DFT results

According to PBEsol, randomly distributed Si_Co substitutional defects in cobalt silicide Co2Si [Pnma] (defect site fraction 6.2/100 overall, 9% on Co sites, spin-polarized with FM initial guess) (remark: any ferromagnetism of this host is weak, and may not be real) has a density of states at the Fermi level of 0.73 states/(eV atom).
According to PBEsol + non-self-consistent spin-orbit coupling on rescaled r²SCAN geometries, a free-standing 0.83 nm thick (101) film of Al3Zr [I4/mmm] (D023 structure, 17 atomic layers, both faces Al-terminated and cut 0.49 Å above the next Al layer) has a density of states at the Fermi level of 0.635 states/(eV atom).
At the r²SCAN on PBEsol geometries level, randomly distributed Hf_Al substitutional defects in RuAl intermetallic [Pm-3m] (defect-to-lattice-site ratio 2.8:100, corresponding to 6% of the aluminum positions) shows a density of states at the Fermi level of 0.76 states/(eV atom).
According to r²SCAN on PBEsol geometries, randomly distributed Cu_Ni substitutional defects in nickel silicide NiSi [Pnma] (defect-to-lattice-site ratio 12.0:100, corresponding to 24% of the nickel positions) (remark: a cell changed shape, which a film might not allow) has a density of states at the Fermi level of 0.31 states/(eV atom).
According to r2SCAN, a free-standing (11-20) slab, 1.23 nm thick, of Cu2Al3 intermetallic [P-3m1] (6-atomic-layer-thick film) has a density of states at the Fermi level of 0.254 states/(eV atom).
According to r2SCAN, a free-standing (112) slab, 0.66 nm thick, of niobium phosphide NbP [I41md] (6 atomic planes, different top and bottom terminations (top: Nb), ordered array of 3.4 N adatoms per nm² on the upper surface) (remark: magnetic here, unlike the bulk, perhaps spuriously; functionals differ widely on its moments) has an electronic density of states D(E_F) per atom of the conducting material of 0.587 states/(eV atom).
At the PBEsol + non-self-consistent spin-orbit coupling on rescaled r²SCAN geometries level, a free-standing 3.03 nm thick (111) film of OsAl [Pm-3m] (35 atomic layers, both faces Al-terminated) shows a density of states at the Fermi level of 0.735 states/(eV atom).
According to PBEsol, randomly distributed B_N substitutional defects in zirconium nitride ZrN [Fm-3m] (defect-to-lattice-site ratio 12.0:100, corresponding to 24% of the nitrogen positions) has a density of states at the Fermi level of 0.29 states/(eV atom).